monoclinic HfO2 (P21/c), Ni on Hf's site, charge +2, spin 1, about C1 symmetry, nucleus: O with 3 Hf at 2.02 to 2.18 Å, 2.76 Å from the atom with the most spin; HSE06 hybrid DFT (remark: a lower, rearranged state exists); a$_{iso}$(¹⁷O): -4.86 MHz; anisotropic ¹⁷O hyperfine coupling constant b (A∥ = a + 2b): -4.02 MHz; integrated spin magnetization in the atom's Voronoi volume: 0.047 electrons; s-orbital spin population in the atom's PAW sphere: 0.002 electrons; PAW-sphere p spin population of the atom: 0.043 electrons
dissociative electron ionisation of an isolated AlCl₂(OSiH₃) molecule into AlCl(OSiH₃)⁺, atomic chlorine and 2 outgoing electrons; B2GP-PLYP-D3(BJ)//ωB97X-D3(BJ) (remark: not checked against measurements); thermodynamic threshold (T = 0 K): 12.36 eV
amorphous mixed oxide of indium, gallium and zinc in the atomic proportions 2:1:1, Ga atom (bonded to 4 O at 1.82 to 1.87 Å), quenched structure 2, no defects; LAK on r2SCAN geometries (remark: such values missed their lab check; a learned potential made the glass); C_Q (e²qQ/h) of ⁷¹Ga: -11.7 MHz
OH-terminated amorphous Al$_2$O$_3$ (7.2 OH nm⁻²), reaction [C6H5O]* + MoCl5 → Cl* + [C6H5O]MoCl4 at a full inhibitor layer of phenol (bound by phenol + OH* → C6H5O* + H2O; 3.6 per nm²), less one molecule per cell,, lateral cell area: 1.11 nm²; rev-vdW-DF2//r2SCAN+rVV10 (remark: not checked against measurements; one patch of a glass that a learned potential made; the separated products may be too high; the slab has a lower form); E(separated products) − E(separated reactants): 0.09 eV
bare, unpassivated amorphous InGaZnO$_4$, surface O atom (bonded to 3 Zn, and to Si of the adsorbate; 1.6 Å below the adsorbate-free surface's top heavy atom) beside intact adsorbed SiHCl3, adsorbate coverage of 0.86 per nm²; r2SCAN ΔSCF on r2SCAN+rVV10 geometries (remark: its lab check passed, but had no case like this; one small patch, and a learned potential made the glass; partly dissociated, with a bond stretched by over 18%; at best metastable, as a reacted form is lower); E$_B$(O 1s) (adsorbate-free surface E$_{vac}$ = 0, calibrated to one experimental line): 537.64 eV; O 1s binding energy shift relative to the substrate peak: 1.61 eV; initial-state contribution to the substrate-referenced oxygen 1s binding-energy shift: 1.21 eV; screening component of the substrate-referenced oxygen 1s binding-energy shift: 0.40 eV
bimolecular gas-phase abstraction step H + IrCl₃ → IrCl₂ + HCl; ωB97X-D3(BJ); ΔS of reaction at 1 bar and 298 K: 16.1 J/(mol K); change in zero-point energy on reaction: 14.4 kJ mol⁻¹
Ge dangling bond (backed by two Ge and one O) with P in place of the Ge near the interface of Al2O3 on Ge(001), 0.8 Å into the germanium from its upper (001) interface with Al$_2$O$_3$ (interface 1); HSE06 hybrid DFT (remark: one site in one model; this method missed its lab check); isotropic P$\bar{3}$1 hyperfine coupling of the atom with the most spin at charge state -1: 76.4 MHz
TiO$_2$:Sc (rutile, 2 Sc_Ti + 1 V_O in 8 f.u.), (001) film held at +2% biaxial epitaxial strain, most favorable configuration found, Imm2 (No. 44), ideal rutile coordinate system with a ≤ b; DFT (PBEsol) (remark: the same calculation in PBEsol on the r2SCAN+rVV10 structure missed its lab check); optical relative permittivity parallel to a: 5.61; clamped-ion permittivity along the b axis: 5.61; ε$_∞$ (E ∥ c): 6.40
SiO$_2$-covered Si(001) (model #2), added N atom (bonded to 1 H at 1.01 Å and 2 Si at 1.70 Å; 1.3 Å into the Si from the interface) at a regular Si-Si bond with added NH (charge 0; 1.4 Å into the Si from the interface) in a stack; r2SCAN ΔSCF on HSE06 geometries (remark: atoms' shifts narrowly missed their lab check; one small model of the interface); B.E. of the N 1s photoelectron line w.r.t. E$_v$ of Si, after calibration to one measured line: 397.30 eV
gas-phase dissociative electron attachment e⁻ + NiCl2(NMe3) → NiCl2⁻ + NMe3; ωB97M-V//ωB97X-D3(BJ) (remark: not checked against measurements); thermodynamic threshold (T = 0 K): -1.57 eV
C2H6 adsorbed on amorphous SiO2 with 4.1 OH per nm², coverage 0.69 per nm², intact; r2SCAN+rVV10 (remark: one small patch, and a learned potential made the glass; the surface is metastable, as it has a lower form); adsorbate charge state from Bader charge analysis (net charge, electron gain negative): 0.01 e; ΔE$_{vac}$ on adsorption: -0.02 eV
otherwise clean Si(001)-2×1, reaction Cl* + H* → HCl(g) (recombinative desorption) at the two atoms of one dimer (Ge-Cl and Ge-H), 2.36 nm² cell; transition-state theory on rev-vdW-DF2//r2SCAN+rVV10 (remark: r2SCAN+rVV10 missed its lab check on barriers; the products lie above the transition state); decadic logarithm of the kinetic constant for passing over the barrier, k in s⁻¹, at 400 °C: 2.9; decadic logarithm of the kinetic constant for passing over the barrier, k in s⁻¹, at 600 °C: 5.2; decadic logarithm of the kinetic constant for passing over the barrier, k in s⁻¹, at 800 °C: 6.7; decadic logarithm of the kinetic constant for passing over the barrier, k in s⁻¹, at 1000 °C: 7.8
dipolar dissociation (DD) channel e⁻ + B(SiH$_3$)$_2$ → [SiH$_3$]⁻ + [B(SiH$_3$)]⁺ + e⁻ (gas phase); PBE0-D3(BJ)//ωB97X-D3(BJ) (remark: not checked against measurements); thermodynamic threshold (T = 0 K): 10.30 eV
overall reaction Rh(CH$_2$CHCH$_2$)$_3$(g) + (51/2)O$_3$(g) → Rh(s) + 9CO$_2$(g) + (51/2)O$_2$(g) + (15/2)H$_2$O(g); optB88-vdW//rev-vdW-DF2 (remark: this method missed its lab check, putting depositions too far uphill); electronic energy of reaction: -89.11 eV; reaction Gibbs energy at 200 °C with all gaseous species at partial pressures of 1 bar: -99.29 eV; reaction Gibbs energy at 300 °C with all gaseous species at partial pressures of 1 bar: -101.52 eV; reaction Gibbs energy at 400 °C with all gaseous species at partial pressures of 1 bar: -103.69 eV
gas-phase reaction Te(tBu)2 + H2O → Te(tBu)(OH) + isobutane; CCSD(T)//PBE0-D3(BJ) (remark: not checked against measurements); ΔrH(298 K): 24.7 kJ mol⁻¹
the second intermediate in the aqueous cleavage of the Si-O bond of Si(OH)3-OB(OH)3⁻ (a cluster model of borosilicate glass) by H3PO4, 3 further explicit waters, etchant at 1 mol/L, associative path; at this point: adduct; ωB97M-V/SMD//B3LYP-D4; Wiberg bond order (WBO) of the silicon–oxygen bond to the leaving group: 0.39; IAO atomic charge at the Si centre: 1.87 e; charge of the departing O atom in the intrinsic atomic orbital basis: -0.73 e
a Si dangling bond (backed by two Si and one O) near the interface of SiO2 on Si0.75Ge0.25(001) strained to Si, 0.7 Å into the Si0.75Ge0.25 from interface 2, total charge -1, reaction: Si-H → H in one of that atom's back bonds; HISS + transition-state theory with a kT/h prefactor (remark: one path at one site in one model; a carrier stays in the bands, so the reacting atoms have another charge; the same calculation in HSE06 missed its lab check); order of magnitude, log10(k/s⁻¹), of the forward rate with zero-point vibrational energy correction at 125 °C: -13.8; order of magnitude, log10(k/s⁻¹), of the forward rate with zero-point vibrational energy correction at 400 °C: -2.7
aluminium nitride (AlN), chromium substituting for aluminum, 1 × 10^20 defects per cm^3, each with charge +1 and 2 unpaired electrons, no scattering by free carriers, mean over crystal directions; HSE06 (partly with r2SCAN force constants) + T-matrix and Boltzmann transport (remark: the same calculation in r2SCAN missed its lab check on dopants that give free carriers; the defect's scattering is probably a little low; leaves out scattering by the defect's spin or reorientation); lattice thermal conductivity (LTC) at T = 200 K: 352 W/(m·K); lattice thermal conductivity (LTC) at T = 400 K: 155 W/(m·K); lattice thermal conductivity (LTC) at T = 600 K: 102 W/(m·K)
GaAs (space group F-43m) doped with 3.4×10²⁰ cm⁻³ Mg occupying 1.56% of the Ga sublattice, periodically repeated neutral dopants, lattice constants fixed at the undoped r2SCAN values, no SOC; TASK on r2SCAN geometries (remark: not checked against measurements); number of mobile holes per impurity atom: 1
amorphous mixed oxide of indium, gallium and zinc in the atomic proportions 2:3:1, O atom (bonded to 1 In and 2 Ga; 3.58 Å from the defect) at interstitial H (charge +1; as a hydroxyl; nearest metals Ga at 2.4 Å, Ga at 2.5 Å, Ga at 2.8 Å, Ga at 2.8 Å and In at 3.2 Å); r2SCAN meta-GGA (remark: not checked against measurements; a learned potential made the glass; without the cell's charged background, about 0.2 eV higher per unit of positive charge; with the core hole its sign may differ); initial-state oxygen 1s core-electron binding energy minus its mean value in the film without defects: -0.11 eV; initial-state oxygen 1s core-electron binding energy minus that of the same atom without the defect: 0.14 eV
NH$_2$* + O* → NH* + OH* on Ru/Si-terminated CsCl-type RuSi(110); r2SCAN+rVV10//rev-vdW-DF2 (remark: the same calculation in rev-vdW-DF2 missed its lab check; a lower minimum lies just before the saddle); activation energy relative to the separately adsorbed reactants: 0.66 eV
amorphous In-Ga-Zn oxide (In:Ga:Zn = 1:3:2), Ga atom (bonded to 4 O; 3.94 Å from the defect) at an O vacancy (charge +2; the missing O was bonded to 1 In, 1 Ga and 1 Zn; nearest metals Zn at 1.7 Å, Ga at 2.0 Å, In at 2.3 Å, Ga at 2.6 Å and Ga at 2.8 Å); r2SCAN meta-GGA (remark: such values missed their lab check; a learned potential made the glass); C_Q (e²qQ/h) of ⁷¹Ga: -14.9 MHz; η (EFG): 0.79
carbon (C) (No. 227), substitutional yttrium atom, defect charge -1, concentration 1e20 cm⁻³, carrier-phonon scattering not included; r2SCAN + T-matrix and Boltzmann transport (remark: this method missed its lab check on dopants that give free carriers); lattice contribution to thermal conductivity at 300 K including boundary scattering with L$_b$ = 20 nm: 58.8 W/(m·K); lattice contribution to thermal conductivity at 300 K including boundary scattering with L$_b$ = 100 nm: 148 W/(m·K); lattice contribution to thermal conductivity at 300 K including boundary scattering with L$_b$ = 1000 nm: 263 W/(m·K)
OSG network (SiCOH) of composition Si$_{32}$C$_{16}$O$_{48}$H$_{32}$ whose bridging units are 25% CH$_2$, reaction Si-C + HCl → Si-Cl + H-C of one molecule with one Si-C bond, scission of a representative 1.85 Å bond, with 2 O and 2 C around the attacked silicon and 2 H and 2 Si around the leaving carbon, whose other bonds lie 110°, 110° and 111° from it; transition-state theory on r2SCAN+rVV10 (remark: not checked against measurements; the glass is a bond-switching model; no tunnelling or back reaction); log10 of the frequency factor in s⁻¹ at 25 °C, zero-point term included: 11.3; lg k at 400 °C (rate constant k in s⁻¹, reactant molecule already beside the bond): -3.9; base-10 logarithm of the per-bond reaction rate in s⁻¹ under equilibrium with the gas phase (p = 1 bar, T = 400 °C): -6.7; log10 of the frequency factor in s⁻¹ at 400 °C, zero-point term included: 11.4; lg k at 900 °C (rate constant k in s⁻¹, reactant molecule already beside the bond): 2.6; base-10 logarithm of the per-bond reaction rate in s⁻¹ under equilibrium with the gas phase (p = 1 bar, T = 900 °C): -1.5